Computed values

formula & system & functional & mag. moment on the Ir (atomic spheres, 162.77 fs) [Bohr magnetons] & mag. moment on the Ir (atomic spheres, 217.99 fs) [Bohr magnetons] & mag. moment on the Ir (atomic spheres, 305.66 fs) [Bohr magnetons] \\
\hline
pristine Ir(111) & recoil ejection of Ir from the surface, PKA: outermost Ir, 9 Ir-Ir bonds to the surface, recoil energy 12.25 eV at polar angle 25° from the outward normal, random unblocked azimuth, 0.76 nm² cell, 0 K, single MD trajectory & r2SCAN molecular dynamics & 2.35 & 2.48 & 2.53 \\